Computed values

According to Meep, on r2SCAN+U, NiV11O18 [P1] has a wire grid polarizer contrast ratio at 193 nm of 37.1 dB and a WGP transmission T (λ = 193 nm) of 22 %.

According to Meep, on r2SCAN+U with the gap of HSE06, CuV2O6 [P-1] has a wire grid polarizer contrast ratio at 193 nm of 42.8 dB and a WGP transmission T (λ = 193 nm) of 27 %.